formula & symmetry & method & result \\
\hline
Na3AuSe2 & R-3c & r2SCAN+rVV10 & density 4.65 g/cm³; energy above competing phases -31 meV/atom; cohesive energy 3.10 eV/atom \\
NaCaLaF6 & P3 & HSE06 hybrid DFT & formation energy -3.92 eV per atom \\